We ran PBEsol+D3 on CdSr4O5 (C2/m) (remark: doubtful: it includes the strain energy of another functional's geometry) and found that its formation energy from the elements is -2.66 eV/atom.